According to PET-OMAD-S (machine-learned potential), the (010) face of Y₆P₅As (space group No. 12) (t_film = 11.9 Å) has a surface energy of 1.62 J/m².
According to r²SCAN+SOC, AuAg₄In (space group No. 65) has a volume of 17.9 Å³ per atom.